[HISS] Mg replacing Hf near the interface of an amorphous HfO₂ layer on amorphous SiO₂, distance to interface 2 = 0.2 Å, in a-SiO₂, O coordination number 7 (remark: one site in one model; a metastable level in HSE06; includes a wider rearrangement of the stack; involves a charge at which the stack's own anions bond to each other; not converged with the cell's size; the same calculation in HSE06 missed its lab check): transition level above valence band of amorphous HfO2 (0/-1) = 2.64 eV
[TASK] interstitial H near the a-HfO₂/a-Al₂O₃ interface, amorphous Al₂O₃ layer, 1.9 Å away from interface 1, bonded to 1 oxygen when the charge is +1 and to 2 aluminum when it is -1 (remark: one site in one model; not converged with the cell's size; the same calculation in HSE06 missed its lab check): transition level above valence band of amorphous HfO2 (+1/-1) = 3.81 eV
[HSE06] As on In's site near the interface of HfO2 on In-terminated InAs(001), 6.7 Å into the InAs from interface 2, the lower cation-terminated (001) face of InAs against HfO2, at a site bonded to 4 As (remark: one site in one model; one charge is only metastable; this method missed its lab check): transition level above valence band of amorphous HfO2 (+1/0) = 2.65 eV, transition level below conduction band of amorphous HfO2 (+1/0) = 2.90 eV
[HSE06] interstitial H near the interface of HfO2 on Ga-terminated GaAs(001), 2.5 Å into the GaAs from interface 2, the lower cation-terminated (001) face of GaAs against HfO2, bonded to 1 As at charge +1, bonded to 1 Ga at charge -1 (remark: one site in one model; a metastable level; this method missed its lab check): transition level above valence band of amorphous HfO2 (0/-1) = 2.46 eV, transition level below conduction band of amorphous HfO2 (0/-1) = 3.10 eV